Calculated properties

compound & case & method & Q$_{Bader}$(I), q = +1 [e] & Q$_{Bader}$(I), q = -1 [e] \\
\hline
orthorhombic Sb$_2$Se$_3$ & I atom occupying a Se lattice site, at the 4c position, 3 × Sb at ⟨d⟩ = 2.76 Å & r2SCAN+rVV10 & -0.37 & -0.41 \\